First-principles data

## amorphous SiO2 with 4.1 F per nm², reaction Ru(tmm)(CO)3 → Ru(tmm)(CO)2* + CO (Ru(tmm)(CO)3 = tricarbonyl(trimethylenemethane)ruthenium), 1.45 nm² cell, gas at 10 Pa
transition-state theory on HSE06-D3(BJ)//r2SCAN+rVV10 results
remark: r2SCAN+rVV10 missed its lab check on sticking probabilities; a lower path may exist; one patch of a glass that a learned potential made; the slab has a lower form
kB T² d ln k/dT for the reaction from the adsorbed state at 250 °C: 2.14 eV
log10 of the surface reaction rate constant relative to the adsorbed state, k in s⁻¹, T = 250 °C: -6.8
log10 kr (reverse reaction, kr in s⁻¹) at 250 °C: 8.8
decadic logarithm of the reaction probability per incident molecule at 250 °C: -17.7

## reaction Mo((CH3)3CN)2(N(CH3)2)2* → Mo((CH3)3CN)2(CH3NCH2)(N(CH3)2)* + H* on Si-terminated tetragonal MoSi2(112)
optB88-vdW//rev-vdW-DF2 results
remark: the same calculation in rev-vdW-DF2 missed its lab check; the surface itself rearranges; the barrier may be far too high, as the path may not begin at the reactant's lowest pose
activation barrier relative to the adsorbed reactant: 1.39 eV
transition-state energy relative to the gas-phase reactant: -1.86 eV

## first transition state encountered when HF and H3O⁺ jointly cleave the Si-N bond of Si(NH2)3-N(CH3)2 (a cluster representing SiCN) in aqueous solution, 3 further explicit waters, etchant at 1 mol/L, its parts already together, associative path; at this point: Si-F forms
B3LYP-D4/C-PCM results
Si–N(leaving group) distance: 1.864 angstrom
magnitude of the unstable-mode frequency: 120 1/cm
d(Si–F) of the forming bond: 2.440 angstrom
angle θ between the incipient bond and the bond to the leaving group (LG): 72 deg

## the aqueous cleavage of the Zr-O bond of Zr(OH)3-OSi(OH)3 (a cluster model of a silicate of Zr) by acid hydrolysis with H3O⁺, 3 further explicit waters, etchant at 1 mol/L, hydrolysis
LC-ωPBE-D3(BJ)/SMD//B3LYP-D4 results
remark: this method missed its lab check; the metal has fewer neighbors than in many solids, so may react far more easily than its film; the metal may hold too few waters; ωB97M-V's barriers on metals are below measured ones; forms with a further bridge, which can be much lower, were left out
Gibbs free energy barrier at 25 °C (largest rise from the reactants or any preceding minimum): 59.8 kJ/mol
log10 of the Eyring rate constant per bond (s⁻¹) at 25 °C and 1 M etchant: 2.3

## adsorbate-free W(110), C atom (bonded to 2 H, C and S) of intact adsorbed EtSH, θ = 0.88 nm⁻²
r2SCAN ΔSCF on r2SCAN+rVV10 geometries results
remark: not checked against measurements; at best metastable, as a reacted form is lower
core-level C 1s binding-energy shift (relative to C bonded to 2 H, C and S in gaseous EtSH, after adding the adsorbate-free surface's work function): -1.53 eV
initial-state part of the C 1s shift (relative to C bonded to 2 H, C and S in gaseous EtSH, after adding the adsorbate-free surface's work function): 1.37 eV
final-state (screening) part of the C 1s shift (relative to C bonded to 2 H, C and S in gaseous EtSH, after adding the adsorbate-free surface's work function): -2.90 eV

## h-boron nitride, palladium in an interstitial position
r2SCAN+rVV10 with HSE06 band edges results
remark: a lower state may be missing; less sure for a partly filled d or f shell; the host's gap may be too narrow
E(+/0) - E_VBM: 1.53 eV
E_CBM - E(+/0): 3.98 eV
E(0/2-) - E_VBM: 5.03 eV
E_CBM - E(0/2-): 0.49 eV

## aqueous conversion of [Al(C2O4)(OH)(H2O)3] (octahedral, singlet, ligand bound by 2 carboxyl O) to [Al(C2O4)(OH)(H2O)2] (trigonal bipyramidal, singlet, ligand bound by 2 carboxyl O), balanced by liquid water; ligand, in any protonation state: oxalate
r2SCAN-D4/SMD//B3LYP-D4 with no outer waters results
remark: not checked against measurements
standard Gibbs energy difference (products − reactants) at 25 °C: 12.6 kJ/mol

## anatase titanium dioxide, ruthenium substitutional on titanium
HSE06 results
dNN(Ru–O) at q = +4: 1.78 angstrom
distance of the Ru atom from the lattice site, charge +4: 0.00 angstrom
dNN(Ru–O) at q = +3: 1.77 angstrom
distance of the Ru atom from the lattice site, charge +3: 0.10 angstrom
dNN(Ru–O) at q = +2: 1.85 angstrom
distance of the Ru atom from the lattice site, charge +2: 0.01 angstrom

## Ruddlesden-Popper Sr3Ti2O7 with Ti-site Hf substitution (x = 1/2 per formula unit), stress-free, space group C2, the ideal Ruddlesden-Popper cell's axes a ≤ b
PBEsol results
remark: not checked against measurements; its symmetry isn't settled; includes local shifts around the defects
mean Ti polar displacement ⟨ua⟩: 0.000 angstrom
average Ti polar off-centering along b: 0.000 angstrom
average polar shift of Ti in the c direction: 0.007 angstrom

## surface-bound MoO2(HBr)(NH)Br on (001)-oriented, Mo/N-terminated beta-phase Mo2N
rev-vdW-DF2 results
remark: some starts fell apart, so it may be short-lived
minimum Mo-Mo bond length between adsorbate and surface: 2.67 angstrom
nearest surface Mo distance from adsorbate Br: 2.59 angstrom
nearest surface Mo distance from adsorbate N: 2.01 angstrom
nearest surface Mo distance from adsorbate O: 1.94 angstrom
d_max(Mo-Br) within the adsorbate: 3.01 angstrom
intramolecular Br–H bond length of the adsorbed species: 1.47 angstrom

## hexagonal zirconium diboride (P6/mmm), structure type AlB2, shear plane (0001), shear direction [2-1-10], other σij = 0
PBEsol results
remark: not checked against measurements; in r2SCAN an instability sets in before the peak
engineering shear strain at peak shear stress: 28 %

## W2N (I41/amd), Al migration by the interstitial mechanism
RPBE on r2SCAN geometries results
remark: not checked against measurements; the host's order may not be its lowest; a lower, wholly distorted structure isn't counted
Em (3D): 1.20 eV
solution energy at the highest saddle point, relative to bulk Al: 7.10 eV
energy cost of the true interstitial over the most stable form, where it replaces a host atom on its site: 0.22 eV
interstitial migration energy Em along a path that never takes a substitutional site: 0.98 eV

## gaseous Ge(O)H, name: hydridooxogermanium
ωB97M-V//ωB97X-D3(BJ) results
remark: spin-contaminated
change in cation energy upon geometry optimization from the neutral structure (cation rearranges): -4.55 eV

## interstitial H near the interface of Si3N4 on Si(001), 0.3 Å into the Si from interface 2, bonded to 1 N at charge +1, bonded to 1 Si at charge -1
HISS results
remark: one site in one model; a metastable level in HSE06; the H stays a proton, with its electrons on the stack's own atoms; the same calculation in HSE06 missed its lab check
thermodynamic charge-state transition energy (+1/0) from the top of the silicon valence band: 0.96 eV
thermodynamic charge-state transition energy (0/-1) from the top of the silicon valence band: 0.56 eV

## P42/nmc tetragonal HfO2 containing 18.8% tin on the metal sites, stress-free, Hf26Sn6O64 SQS supercell, one configuration
HSE06 on r2SCAN+rVV10 geometries results
remark: not checked against measurements; the tetragonal cell is distorted, and is tetragonal only on average
calculated E_gap (counting any defect levels): 5.3 eV

## gaseous SnH2(OMe), name: dihydrido(methoxo)tin
r2SCAN-D4//ωB97X-D3(BJ) results
remark: not checked against measurements
ionization energy without geometry relaxation: 8.17 eV
ionization energy (adiabatic): 7.40 eV
vertical EA: 1.36 eV
adiabatic electron affinity: 2.11 eV
vertical electron detachment energy of the anion: 2.65 eV

## interstitial H atom near the interface of a HfO2 layer on Si(001), 0.3 Å into the Si from interface 1, the upper (001) face of Si against HfO2, bonded to 1 O at charge +1, bonded to 2 Hf at charge -1
HSE06 results
remark: one site in one model; one charge is only metastable; a lower state of another sort isn't counted; its depth differs with its charge; this method missed its lab check
Et − Ev (0/-1), a-HfO2: 1.95 eV
(0/-1) charge transition level below the CBM of amorphous HfO2: 3.61 eV

## Cr3Si-type Nb3Os, r2SCAN-relaxed structure
r2SCAN results
resistivity–mean free path product, constant-λ approximation: 10.8 ×10⁻¹⁶ Ω m²

## gaseous Ru(C2H4), name: (ethylene)ruthenium
ωB97M-V//ωB97X-D3(BJ) results
remark: spin-contaminated
anion relaxation energy (E_relaxed − E_neutral geometry): 0.00 eV

## amorphous In-Ga-Zn oxide (In:Ga:Zn = 5:1:6), O atom (bonded to 2 In and 2 Zn; 3.21 Å from the defect) at interstitial H (charge +1; as a hydroxyl; nearest metals Zn at 2.6 Å, Ga at 2.7 Å, Zn at 2.8 Å, Zn at 2.8 Å and In at 2.9 Å)
HSE06 on r2SCAN geometries results
remark: such values missed their lab check; a learned potential made the glass
nuclear quadrupole coupling constant C_Q of ¹⁷O: 3.27 MHz

## rock-salt MgO supercell with 6 of its 16 Mg atoms replaced by Be, space group P1, single quasi-random configuration, relaxed stress-free cell, referred to pseudocubic axes a ≤ b ≤ c
PBEsol on r2SCAN+rVV10 geometries results
remark: this method missed its lab check; the rock-salt cell is probably only metastable; the rock-salt cell is far from its ideal form
ion-clamped dielectric constant in the a direction: 3.09
optical dielectric constant along the b axis: 3.10
optical permittivity ε∞ along c: 3.08

## oxidation of the Si-Si linkage in Si(SiH3)2(OH)-SiH3 (a molecular model of silicon) in aqueous media with Br2 as the oxidant, one-step oxidation, [etchant] = 1 M, 3 extra explicit H2O
r2SCAN-D4/SMD//B3LYP-D4 results
remark: this method missed its lab check
Gibbs energy of the transition state relative to the separated reactants (2 Si-Br bonds form, Si-Si breaks and Br-Br breaks, 25 °C): 40.7 kJ/mol
ΔG of the product complex vs. separated reactants (25 °C): -305.3 kJ/mol

## second intermediate in the aqueous cleavage of the Hf-O bond of Hf(OH)3-OTi(OH)3 (a cluster model of doped or mixed HfO2) by F⁻, 3 further explicit waters, etchant at 1 mol/L, a path on which the metal first binds the new group; at this point: with the bond whole and a new group other than water on the metal
ωB97M-V/SMD//B3LYP-D4 results
Wiberg bond order between the central Hf and the leaving O: 0.38
IAO partial charge of the central Hf: 1.75 e
IAO charge on the leaving O: -0.81 e
Wiberg index of the Hf–F bond just formed: 0.61

## BF2 + F channel of gas-phase BF3 dissociation
r2SCAN-D4//ωB97X-D3(BJ) results
remark: not checked against measurements
bond dissociation energy at 0 K: 7.13 eV